First-principles data

compound & space group & functional & d_avg (Zn site to first-shell neighbours) [Å] \\
\hline
Sn2Zn3SeTe4 & Cm & GGA-PBEsol & 3.061 \\